According to MS2, CuAgZnSiSe4 (space group I-4) (remark: doubtful: it includes the strain energy of another functional's geometry) has a mixing enthalpy with respect to I-42m Cu2ZnSiSe4 and I-42m Ag2ZnSiSe4 of 9.736 meV/atom.